Computed values

| Crystal | Space group | System | Theory | Result |
|---|---|---|---|---|
| Ba3MoO6 | C2/m | +6.75% shear strain between [100] and [010] | DFT (r2SCAN) | theoretical smallest direct gap 2.659 eV |
| carbon ditelluride (CTe2) | Pbcn, no. 60 | at 2 GPa | mTASK | theoretical smallest direct gap 0.818 eV |
| silicon disulfide (SiS2) | I4/mcm, no. 140 | - | rev-vdW-DF2 | theoretical smallest direct gap 2.483 eV |
| AlBiTe | Pnma | - | evGW0@PBEsol | theoretical smallest direct gap 1.630 eV; median energy of the optical transitions 3.879 eV |
| C4H6Cl10Si4 | P-1 | at 2 GPa | HSE06+D3(BJ) | theoretical smallest direct gap 6.521 eV; hole mass (harmonic mean over directions) 1.696 m_e |
| SiGe | P3m1 | - | DFT (LDA) | theoretical smallest direct gap 0.548 eV |
| C10H14O4Pt | P-1, no. 2 | - | HSE06+D3(BJ) | theoretical smallest direct gap 3.754 eV |
| ordered In0.5Al0.5Sb | P3m1, no. 156 | - | DSH | theoretical smallest direct gap 0.993 eV |
| LaNi2TaO6 | R3 | - | TASK | theoretical smallest direct gap 2.228 eV |
| Y3GaAl3P7 | R3m, no. 160 | on the lattice of In3GaAl3P7 | DFT-PBEsol | theoretical smallest direct gap 1.113 eV |
| CdZnSeTe | R3m | - | hybrid DFT (HSE06) | theoretical smallest direct gap 0.811 eV |
| lithium hexafluorostannate (Li2SnF6) | P-31m, no. 162 | - | r2SCAN0 | theoretical smallest direct gap 8.969 eV |
| Tl2SCl4Br2 | I4/mmm, no. 139 | - | hybrid DFT (HSE06) | theoretical smallest direct gap 2.860 eV |
| MgHgCd2Te4 | R3m | on the lattice of MgHgZn2Te4 | hybrid DFT (HSE06) | theoretical smallest direct gap 1.408 eV; hole mass (harmonic mean over directions) 0.225 m_e |
| BaSiO3 | R-3m | -0.75% biaxial strain in the (0001) plane | DFT (LDA) | theoretical smallest direct gap 3.842 eV |
| lithium scandate (LiScO2) | R-3m, no. 166 | - | CAM-B3LYP | theoretical smallest direct gap 8.601 eV |